Simulation summary

At the SevenNet-0 (machine-learned potential) level, Rb2PdF2IBr (Pm) shows a bulk modulus of 12 GPa.
According to SevenNet-l3i5 (machine-learned potential), VZrCN (R3̄m, #166) has a bulk modulus of 251 GPa.
According to PET-OMat-S (machine-learned potential), TaMoW6 (Cmmm) has a bulk modulus of 276 GPa.
According to DFT-PBEsol, MoPdNi₂Ge₂ (P4mm, #99) has a bulk modulus of 203 GPa.
At the PET-MAD-S 1.6 (machine-learned potential) level, Mo2SbP (Pmn21) shows a bulk modulus of 163 GPa.
According to DFT-PBEsol, TiIr2Cu (P4/mmm) has a bulk modulus of 266 GPa.
At the DFT-PBEsol level, Pb₆SnTe₇ (R3̄m, #166) shows a bulk modulus of 45 GPa.
According to PET-OMat-S (machine-learned potential), LaGaSe₂ (R3̄m, #166) has a bulk modulus of 33 GPa.
At the PET-OMat-S (machine-learned potential) level, LiCa3Ru2Ga6 (R3m) shows a bulk modulus of 72 GPa.
According to PET-OMAD-S (machine-learned potential), In₂AgSn₂ (P3̄m1, #164) has a bulk modulus of 46 GPa.
According to DFT-PBEsol, V2CuAl (I4/mmm) has a bulk modulus of 173 GPa.
At the SevenNet-0 (machine-learned potential) level, strontium scandate (P2₁/m, #11) shows a bulk modulus of 116 GPa.
According to DFT-PBEsol, Y₂MnV₃Al₄C₂ (Fmmm, #69) (remark: not the ground state) has a bulk modulus of 133 GPa.
According to MACE-MPA-0 (machine-learned potential), AuZn₅ (P6̄2m, #189) has a bulk modulus of 87 GPa.
According to DFT-PBEsol, MoRhCu (Imm2, #44) has a bulk modulus of 258 GPa.
At the DFT (r2SCAN) level, InGaPAs (Pmm2, #25) shows a bulk modulus of 70 GPa.